DFT results

Within r2SCAN, Mg2SeTe in P4/mmm is found to have an average electron effective mass of 0.26 mₑ. A (101) surface slab of Ni₄Co₂Zr (about 11 Å thick (on the ordered crystal's own axes), with Pt for the outermost Ni) was studied in PBEsol, where its DOS within ~0.2 eV of E_F equals 1.090 states/eV per atom, its near-E_F spin polarization equals -45.98 % and its largest single-site spin moment (m_max) equals 1.641 μ_B. Within r2SCAN, CuScSrSSe₂ in Cmcm, no. 63 is found to have an orientationally averaged effective hole mass (harmonic average) of 0.485 mₑ. a Cu₂YbSi₂(100) slab in I4/mmm, no. 139 (3.9 Å film) was studied in HSE06 (remark: doubtful), where its DOS within ~0.2 eV of E_F equals 0.522 states/eV per atom. Within HSE06, a Ga₃ZnCo₄(112̄0) slab in R3̄m, no. 166 (4.0 Å film) (remark: doubtful: it includes the strain energy of another functional's geometry) is found to have an E_surf of 0.72 J m-2. Hf at the Y position in ScYB₄ in P6/mmm, no. 191 (1 in 9) was studied in HSE06, where its energy of substitution equals -1.01 eV. Within r2SCAN, nickel phosphorus triselenide in C2/m, no. 12 (remark: not the ground state) is found to have a largest single-site spin moment (m_max) of 1.363 μ_B. YHfCoAs2 in P63mc was studied in HISS+SOC, where its calculated E_g equals 0.21 eV. The neutral Fe vacancy in Fe₂LaCaO₆ in R32, no. 155 (40-atom cell) was studied in PBEsol+DMFT, where its largest long-lived d-shell local moment in the paramagnetic state equals 4.097 μ_B and its largest equal-time local magnetic moment of any d shell equals 4.210 μ_B. A 2D sheet of Hf₅SSe₈Te in Cm, no. 8 (2 layers) was studied in rVV10, where its conduction band minimum below the vacuum level equals 5.08 eV. a RhW(101) slab in P4/mmm, no. 123 (6.7 Å film) was studied in r2SCAN, where its average distance from each atom to its closest neighbor equals 2.678 Å, its film thickness measured between the outermost atomic centers equals 4.384 Å and its shortest interatomic distance equals 2.671 Å. Within HSE06+D3(BJ), a 2D sheet of In₂Bi₂Sb₂Te₉ in Cm, no. 8 (1 layer) is found to have a calculated E_g of 0.63 eV.